First-principles data

Formula, Symmetry, Method, Formation energy [eV per atom]
Bi2Hf3NiZr3, "P-62m, hexagonal", DFT (r2SCAN), -0.42
HgSTl2, "R3m, rhombohedral", r2SCAN+rVV10, -0.27
HfIrO6Sr2, "Fm-3m, cubic", DFT (r2SCAN), -2.73
Co2Si4Ti3, "C2/m, monoclinic", DFT (r2SCAN), -0.66
BaCa2Pd9, "R-3m, rhombohedral", DFT (r2SCAN), -0.56
BiCl2F6Pa, "Pmmn, orthorhombic", r2SCAN+rVV10, -3.05
LiCeGe2, Pnma, DFT (r2SCAN), -0.73
BiO4V, "Cmcm, orthorhombic", DFT (r2SCAN), -2.06
SrAuZnSn2, I-4m2, DFT (r2SCAN), -0.46
Al2CaPd, "Cmcm, orthorhombic", DFT (r2SCAN), -0.70
CoCu3Y4, "P4/mmm, tetragonal", DFT (r2SCAN), -0.19
Cd4Te3O11(TeO3), P-1, DFT (r2SCAN), -1.22